Task: estimate the rev-vdW-DF2 result for adsorbed SiH2I2 on Co/Si-terminated CoSi(100) (remark: an adsorbate has partly split; some starts fell apart, so it may be short-lived).
Answer: zero-point energy change on adsorption -0.03 eV, net Bader charge on the adsorbate -0.17 e, work function change on adsorption (one adsorbate per 1.17 nm²) -0.08 eV and highest harmonic wavenumber of the adsorbate 2118 cm-1